DFT results

## hexagonal ZrNbRuC (zirconium niobium ruthenium carbide) (P-6m2, #187)
PET-MAD-S 1.6 (machine-learned potential) results
G_Hill: 72.91 GPa
E_VRH: 196.0 GPa
second-order elastic constant C11: 352.4 GPa
second-order elastic constant C12: 108.6 GPa
second-order elastic constant C13: 146.7 GPa
second-order elastic constant C33: 388.9 GPa

## orthorhombic TiW₃Se₄Te₄ (Pmm2, #25)
hybrid DFT (HSE06) results
remark: doubtful: it includes the strain energy of another functional's geometry
enthalpy of formation: -0.48 eV per atom